Simulation summary

According to RPBE ΔSCF on r2SCAN+rVV10 geometries, a surface Ta atom (bonded to 5 N, and to O of the adsorbate; 0.7 Å below the adsorbate-free surface's top heavy atom; one of 2 alike) beside intact adsorbed acetylacetone (enol) on bare cubic TaN(100), distorted (coverage 0.65 per nm²) (remark: its lab check passed, but had no case like this; the thin slab distorts; the surface is metastable, as it has a lower form; the slab is probably too thin, so it may be 0.4 eV off; at best metastable, as a reacted form is lower) has a Ta 4f7/2 binding energy shift relative to the substrate peak of 0.05 eV.